First-principles data

compound & space group & functional & average volume per atom [Å^3/atom] \\
\hline
monoclinic HgCd₃SnTe₆ & #9 & DFT-HSE06 & 35.5 \\
Ga2GeTe2 & R3m & HSE06+D3 & 27.4 \\